Simulation summary

r2SCAN run on LuMg2TaN4 in C2/c finished: enthalpy of formation = -1.5 eV per atom
PBE run on KMnCrCl6 in R3 finished: enthalpy of formation = -1.3 eV per atom
PBE run on CoNi in P63/mmc finished: enthalpy of formation = 0.0 eV per atom
r2SCAN run on (H3O)Rb2(HSO4)(SO4)·H2O in P1 finished: enthalpy of formation = -1.4 eV per atom